DFT (LDA) run on SnGe₆Pb (#156), (0001) in-plane biaxial strain of +1.5% (remark: doubtful) finished: strain energy Es = 4.306 meV atom⁻¹
DFT-PBE run on NbSiO₄ (#119) finished: D(E) averaged from about 0.2 eV below to about 0.2 eV above EF = 0.554 states/eV per atom
DFT-PBE run on InGaSSe, freestanding sheet, ε_biax = +0.5% in plane finished: electron effective mass = 0.20 mₑ
DFT-PBE run on Pd₂Au (#71), strained +2.25% in shear between [100] and [010] finished: D(E) averaged from about 0.2 eV below to about 0.2 eV above EF = 1.378 states/eV per atom, strain energy Es = 1.772 meV atom⁻¹, shear stress component = 1.558 GPa
PET-OMat-S+D3(BJ) (machine-learned potential) run on W₂Mo₂S₇Se (#156), under 2 GPa finished: volume = 17.2 Å^3/atom
PBE+D3(BJ) run on ZrSnS₄ (#10), under 2 GPa finished: maximum distance from Zr to its first-shell neighbors = 2.589 Å, ΔV/V = -4.890 %
DFT-PBEsol run on SrTiO3 (R3m) (remark: doubtful) finished: calculated band-gap energy = 1.92 eV [expt.: SrTiO3 (perovskite): band gap = 3.2 eV (approximate value)]
DFT-PBEsol run on MoSTe, freestanding sheet, uniaxial ε = +1% along the shortest lattice translation finished: hole eff. mass (directional harmonic avg.) = 4.149 mₑ, strain energy Es = 1.045 meV atom⁻¹, uniaxial stress as force per unit width (positive for tension) = 1.021 N/m
DFT (LDA) run on Mn₃Co₃Pt₂ (#99), (001) in-plane biaxial strain of -2% (remark: not the ground state) finished: net spin moment = 1.82 μ_B/atom
DFT-PBEsol run on SnCoPF (#123) finished: D(E) averaged from about 0.2 eV below to about 0.2 eV above EF = 0.766 states/eV per atom, avg. Fermi velocity vF = 3.244 10⁵ m/s, degree of spin polarisation around EF = -81.33 %, GH = 27.94 GPa, modulus of elasticity (Hill average) = 75.11 GPa, single-crystal elastic constant C11 = 89.83 GPa
DFT-PBEsol run on B2 NiAl (Pm-3m) finished: D(E) averaged from about 0.2 eV below to about 0.2 eV above EF = 0.414 states/eV per atom, avg. Fermi velocity vF = 7.352 10⁵ m/s
DFT-PBEsol run on ZrSiC₂ (#156) finished: electron effective mass = 0.68 mₑ
rigid-ion Morse (force field) run on SrCaTi₂O₆ (#121), +1% strain along the [110] axis, no transverse cell relaxation finished: strain energy Es = 0.925 meV atom⁻¹, uniaxial stress (tension positive) = 2.482 GPa
rev-vdW-DF2 run on ZrMoS₄ (#10), under 2 GPa finished: volume = 18.6 Å^3/atom
PET-OMAD-S (machine-learned potential) run on SrInBi (#194) finished: volume = 31.9 Å^3/atom
DFT-PBEsol run on LaMnO3 (Pnma), +1.6% biaxial strain in the (001) plane, other dimensions held finished: D(E) averaged from about 0.4 eV below to about 0.4 eV above EF = 0.200 states/eV per atom, degree of spin polarisation around EF = 24.44 %, largest single-site spin moment (m_max) = 3.247 μB, strain energy Es = 4.685 meV atom⁻¹, average of the two in-plane principal stresses (tension taken as positive) = 4.395 GPa [expt.: unstrained LaMnO3 (Pnma): ordered moment = 3.7 μB (for Mn)]